First-principles data

Within HSE03, rhombohedral Ni4 O8 Sr1 [R-3m] is found to have a largest local spin magnetic moment μ_spin of 1.722 μ_B.

Within HISS, orthorhombic Fe1 O4 S1 [Pmn21] (remark: not the ground state) is found to have a largest local spin magnetic moment μ_spin of 3.633 μ_B. Experiment gives Fe1 O4 S1 (orthorhombic, Cmcm) an ordered moment of 4.1 μB (for Fe, 4.2 K).